Calculated properties

bixbyite indium sesquioxide, Co<sub>In</sub>, S6-symmetric In site, charge +1, 1 unpaired electron, no free-carrier scattering by PBEsol (partly with r2SCAN force constants) + T-matrix and Boltzmann transport (remark: the same calculation in r2SCAN missed its lab check on dopants that give free carriers; the defect's scattering is probably a little low; leaves out scattering by the defect's spin or reorientation; the change in the bonds probably reaches beyond the atoms calculated; sensitive to a small gap between the defect's levels) -> 300 K lattice thermal conductivity at a defect density of 1E17 cm-3 12.8 W/mK, lattice thermal conductivity at 300 K for a defect concentration of 1 × 10¹⁸ cm⁻³ 12.8 W/mK, lattice thermal conductivity (LTC) with 1 × 10^19 defects/cm^3 at T = 300 K 12.7 W/mK, lattice thermal conductivity (LTC) with 1 × 10^20 defects/cm^3 at T = 300 K 12.0 W/mK, lattice thermal conductivity (LTC) with 1 × 10^21 defects/cm^3 at T = 300 K 9.05 W/mK
zinc-blende ZnSe, Ge<sub>Zn</sub>, charge +2, no free-carrier scattering by HSE06 (partly with r2SCAN force constants) + T-matrix and Boltzmann transport (remark: the same calculation in r2SCAN missed its lab check on dopants that give free carriers; the defect's scattering is probably a little low; the change in the bonds probably reaches beyond the atoms calculated) -> 300 K lattice thermal conductivity at a defect density of 1E17 cm-3 17.5 W/mK, lattice thermal conductivity at 300 K for a defect concentration of 1 × 10¹⁸ cm⁻³ 17.5 W/mK, lattice thermal conductivity (LTC) with 1 × 10^19 defects/cm^3 at T = 300 K 16.9 W/mK, lattice thermal conductivity (LTC) with 1 × 10^20 defects/cm^3 at T = 300 K 13.6 W/mK, lattice thermal conductivity (LTC) with 1 × 10^21 defects/cm^3 at T = 300 K 7.57 W/mK
alpha-aluminium oxide, Zr<sub>Al</sub>, neutral, 1 unpaired electron, averaged over directions by PBEsol (partly with r2SCAN force constants) + T-matrix and Boltzmann transport (remark: the same calculation in r2SCAN missed its lab check; leaves out scattering by the defect's spin or reorientation; sensitive to a small gap between the defect's levels) -> 300 K lattice thermal conductivity at a defect density of 1E17 cm-3 36.4 W/mK, lattice thermal conductivity at 300 K for a defect concentration of 1 × 10¹⁸ cm⁻³ 36.2 W/mK, lattice thermal conductivity (LTC) with 1 × 10^19 defects/cm^3 at T = 300 K 34.2 W/mK, lattice thermal conductivity (LTC) with 1 × 10^20 defects/cm^3 at T = 300 K 25.3 W/mK, lattice thermal conductivity (LTC) with 1 × 10^21 defects/cm^3 at T = 300 K 11.9 W/mK
4H-SiC (space group P63mc), Al on C's site, 4H polytype, hexagonal (h) C site, charge +3, 2 unpaired electrons, Al relaxed off the site, like an interstitial beside a vacancy, no free-carrier scattering, 1e20 defects/cm³ by HSE06 (partly with r2SCAN force constants) + T-matrix and Boltzmann transport (remark: the same calculation in r2SCAN missed its lab check on dopants that give free carriers; the defect's scattering is probably a little low; leaves out scattering by the defect's spin or reorientation; from a small supercell, whose images affect the defect strongly) -> phonon thermal conductivity normal to the c-axis at 300 K 178 W/mK, κ<sub>L</sub> ∥ c at 300 K 140 W/mK
zinc-blende boron monophosphide, W<sub>i</sub>, neutral by r2SCAN + T-matrix and Boltzmann transport (remark: this method missed its lab check; rough, as a distortion around the defect is nearly unstable; its structure depends on the supercell's size) -> 300 K lattice thermal conductivity at a defect density of 1E17 cm-3 460 W/mK, lattice thermal conductivity at 300 K for a defect concentration of 1 × 10¹⁸ cm⁻³ 387 W/mK, lattice thermal conductivity (LTC) with 1 × 10^19 defects/cm^3 at T = 300 K 212 W/mK, lattice thermal conductivity (LTC) with 1 × 10^20 defects/cm^3 at T = 300 K 64.5 W/mK
wurtzite aluminium nitride, As<sub>Al</sub>, charge -1, 1 unpaired electron, no free-carrier scattering, averaged over directions by HSE06 (partly with r2SCAN force constants) + T-matrix and Boltzmann transport (remark: the same calculation in r2SCAN missed its lab check on dopants that give free carriers; the defect's scattering is probably a little low; leaves out scattering by the defect's spin or reorientation; from a small supercell, whose images affect the defect strongly) -> 300 K lattice thermal conductivity at a defect density of 1E17 cm-3 338 W/mK, lattice thermal conductivity at 300 K for a defect concentration of 1 × 10¹⁸ cm⁻³ 321 W/mK, lattice thermal conductivity (LTC) with 1 × 10^19 defects/cm^3 at T = 300 K 239 W/mK, lattice thermal conductivity (LTC) with 1 × 10^20 defects/cm^3 at T = 300 K 104 W/mK
beta-trisilicon tetranitride, Cd<sub>Si</sub>, charge -2, no free-carrier scattering, 1e20 defects/cm³, averaged over directions by PBEsol (partly with r2SCAN force constants) + T-matrix and Boltzmann transport (remark: the same calculation in r2SCAN missed its lab check on dopants that give free carriers; the defect's scattering is probably a little low; this method makes the pure crystal's conductivity far too high) -> lattice thermal conductivity at 300 K with a boundary scattering length of 20 nm 14.6 W/mK, lattice thermal conductivity at 300 K with a boundary scattering length of 100 nm 23.5 W/mK, lattice thermal conductivity at 300 K with a boundary scattering length of 1000 nm 31.9 W/mK
alpha-Ga2O3 (space group R-3c), interstitial Cu, charge +1, no free-carrier scattering, 1e20 defects/cm³ by HSE06 (partly with r2SCAN force constants) + T-matrix and Boltzmann transport (remark: the same calculation in r2SCAN missed its lab check on dopants that give free carriers; the defect's scattering is probably a little low; rough, as an atom is too loosely held to be harmonic) -> phonon thermal conductivity normal to the c-axis at 300 K 11.7 W/mK, κ<sub>L</sub> ∥ c at 300 K 13.0 W/mK